First-principles data

A Ga atom (bonded to 4 O; 2.95 Å from the defect) at an O vacancy (charge 0; the missing O was bonded to 3 In and 1 Ga; nearest metals In at 1.7 Å, Ga at 2.1 Å, In at 2.3 Å, In at 2.4 Å and Ga at 3.0 Å) in amorphous indium gallium oxide with an atomic In:Ga ratio of 1:2 was studied in HSE06 on r2SCAN geometries (remark: such values missed their lab check; a learned potential made the glass), where its quadrupole coupling C_Q of ⁷¹Ga equals 26.3 MHz.
Within r2SCAN, a Ga atom (bonded to 4 O; 3.57 Å from the defect) at interstitial H (charge -1; as H on metal; nearest metals Ga at 1.6 Å, Ga at 3.3 Å, Ga at 3.4 Å, Ga at 3.5 Å and Ga at 3.5 Å) in amorphous gallium zinc oxide with an atomic Ga:Zn ratio of 2:1 (remark: such values missed their lab check; a learned potential made the glass; usually not the lowest form at this charge; the sign means little, as η is near 1) is found to have a quadrupole coupling C_Q of ⁷¹Ga of 14.7 MHz and a field-gradient asymmetry η of 0.92.
Within r2SCAN, a Ga atom (bonded to 4 O; 2.63 Å from the defect) at an O vacancy (charge +2; the missing O was bonded to 3 Ga; nearest metals Ga at 1.9 Å, Ga at 2.6 Å, Ga at 2.8 Å, Ga at 3.0 Å and Ga at 3.0 Å) in amorphous gallium zinc oxide with an atomic Ga:Zn ratio of 5:1 (remark: such values missed their lab check; a learned potential made the glass; includes a lasting rearrangement of the glass) is found to have a quadrupole coupling C_Q of ⁷¹Ga of 24.7 MHz and a field-gradient asymmetry η of 0.63.
A Ga atom (neighbours O at 1.86, 1.86 and 1.87 Å; H at 1.53 Å; nearest metal Ga at 2.94 Å; 1.53 Å from the defect) at an O vacancy holding one H (charge -1; as H on metal; the missing O was bonded to 3 Ga; nearest metals Ga at 1.8 Å, Ga at 1.8 Å, Ga at 2.0 Å, Ga at 3.3 Å and Ga at 3.6 Å) in amorphous indium gallium oxide with an atomic In:Ga ratio of 1:5 was studied in r2SCAN (remark: such values missed their lab check; a learned potential made the glass; metals trap two of the electrons, and in HSE06 such forms are almost never as stable as charge +1; the sign means little, as η is near 1), where its quadrupole coupling C_Q of ⁷¹Ga equals 30.9 MHz and its field-gradient asymmetry η equals 0.99.